Compound; Space group; System; Theory; Static relative permittivity; experiment
halite (sodium chloride); -; +1.5% uniaxial deformation along [111]; PBE+D3; 6.8; unstrained NaCl (halite, Fm-3m): static permittivity = 5.9 (at 1 MHz)
wurtzite magnesium telluride; P63mc, No. 186; under 1.5 GPa pressure; PBE; 7.8; MgTe (β, wurtzite, P63mc) at ambient pressure: static permittivity = 6.1
tetragonal aluminum tantalate; I-4m2, No. 119; ε_biax = -3% in the (001) plane; PBE; 14.0; -
trigonal titanium dioxide; P3121, No. 152; -; PBEsol; 8.1; TiO2 (phase not stated): static permittivity = 100 (same at 1 MHz)